Calculated properties

## cubic double perovskite Ba2CaMoO6, (110) facet, film thickness 11.8 Å
PBE results
remark: doubtful: it includes the strain energy of another functional's geometry
E_surf: 0.81 J m⁻²

## YMoSe3 in P3m1, ultrathin sheet, number of layers: 2
LDA results
electronic density of states near the Fermi level (within about 0.2 eV): 0.908 states/eV per atom
highest spin moment of any atom: 0.000 Bohr magnetons